{"compound": "Lu₂PBi", "space_group": "P4/nmm", "method": "PBEsol", "calculated bandgap energy [eV]": 0.00}